DFT results

CaSrSiO4 (No. 14); r2SCAN; density: 4.02 g/cm³; energy above the convex hull of competing phases: 10 meV atom⁻¹; E_coh per atom: 6.15 eV atom⁻¹ [experiment: CaSrSiO4 (α'L, Pna21): density 3.946 g/cm³ (X-ray density)]
MnNiO3 (No. 19); r²SCAN+rVV10; maximum atomic magnetic moment μ_max: 2.38 Bohr magnetons; magnetisation μ_0M: 0.00 T [experiment: MnNiO3 (R-3): ordered moment 2.2 μB (for Mn, neutron diffraction); MnNiO3 (ilmenite, R-3): saturation magnetisation 0.126 T (298 K)]